Calculated properties

PrZn2Al2 (space group I4/mmm); r2SCAN; 1D u_rms(Pr) at 0 K 0.034 angstrom; 1D u_rms(Zn) at 0 K 0.045 angstrom; 1D u_rms(Al) at 0 K 0.054 angstrom
alpha-B2O3; r2SCAN; 1D u_rms(B) at 0 K 0.054 angstrom; 1D u_rms(O) at 0 K 0.057 angstrom
In2MoO6 (space group P4_2/mnm); r2SCAN; 1D u_rms(In) at 0 K 0.034 angstrom; 1D u_rms(Mo) at 0 K 0.032 angstrom; 1D u_rms(O) at 0 K 0.057 angstrom
CuAu-type CuInS2; r2SCAN; 1D u_rms(Cu) at 0 K 0.055 angstrom; 1D u_rms(In) at 0 K 0.041 angstrom; 1D u_rms(S) at 0 K 0.051 angstrom
ErLiO12P4 (space group C2/c); r2SCAN; 1D u_rms(Li) at 0 K 0.084 angstrom; 1D u_rms(Er) at 0 K 0.032 angstrom; 1D u_rms(P) at 0 K 0.041 angstrom; 1D u_rms(O) at 0 K 0.059 angstrom
In3GeO6 (space group Cmc21); r2SCAN; 1D u_rms(In) at 0 K 0.035 angstrom; 1D u_rms(Ge) at 0 K 0.037 angstrom; 1D u_rms(O) at 0 K 0.060 angstrom
Ru2Si (space group Pnma); r2SCAN; 1D u_rms(Ru) at 0 K 0.032 angstrom; 1D u_rms(Si) at 0 K 0.048 angstrom
In3LaS6 (space group P2_1/m); r2SCAN; 1D u_rms(La) at 0 K 0.036 angstrom; 1D u_rms(In) at 0 K 0.042 angstrom; 1D u_rms(S) at 0 K 0.052 angstrom
RhSbSe (space group P213); r2SCAN; 1D u_rms(Rh) at 0 K 0.032 angstrom; 1D u_rms(Sb) at 0 K 0.032 angstrom; 1D u_rms(Se) at 0 K 0.036 angstrom
Ag2MnSe4Si (space group Pmn2_1); r²SCAN+rVV10; 1D u_rms(Ag) at 0 K 0.057 angstrom; 1D u_rms(Mn) at 0 K 0.055 angstrom; 1D u_rms(Si) at 0 K 0.050 angstrom; 1D u_rms(Se) at 0 K 0.048 angstrom
BiOPSr4 (space group I4mm); r²SCAN+rVV10; 1D u_rms(Sr) at 0 K 0.047 angstrom; 1D u_rms(Bi) at 0 K 0.036 angstrom; 1D u_rms(P) at 0 K 0.058 angstrom; 1D u_rms(O) at 0 K 0.060 angstrom
Y3Mg2TiS8 (space group R-3m); r2SCAN; 1D u_rms(Y) at 0 K 0.042 angstrom; 1D u_rms(Mg) at 0 K 0.059 angstrom; 1D u_rms(Ti) at 0 K 0.048 angstrom; 1D u_rms(S) at 0 K 0.052 angstrom